Computed values

Q: What does PBEsol give for ordered SnSe1.25S0.75 [Cm, #8] ((010) biaxial strain, ε = -1%)?
A: The energy relative to the unstrained cell is 1.321 meV/atom and the mean in-plane stress, positive in tension is -0.814 GPa.

Task: estimate the GFN1-xTB (tight binding) result for Mo3VS8 [Imm2, #44] (+1.5% [001] uniaxial strain) (remark: doubtful: it relaxed to a cell whose proportions differ from the given one's by over 8%).
Answer: volume 17 Å³ per atom

Task: estimate the PBEsol result for V3Mn3Ga2N2 [P-4m2, #115].
Answer: density of states within about 0.2 eV of the Fermi level 0.854 states/eV per atom, spin polarisation near the Fermi level -3.84 % and largest spin moment on one atom 2.112 μB

Q: What does PBEsol give for ordered Ga0.75Al0.25P0.75Sb0.25 [P3m1, #156] ((10-10) biaxial strain, ε = +3%)?
A: The volume is 23 Å³ per atom.